Computed values

TaAg2Al3 (space group P4mm) was studied in SOGGA11 (remark: without LO-TO splitting), where its highest phonon wavenumber at q = 0 (without LO–TO splitting) equals 270 cm-1.